DFT results

P63/mmc BN(0001)/P63/m Sr3GaN3(0001) stack; r2SCAN+rVV10; work of interfacial separation 0.37 J m⁻²; shortest interatomic distance across the interface 3.29 angstrom; dipole potential step across the interface -0.41 eV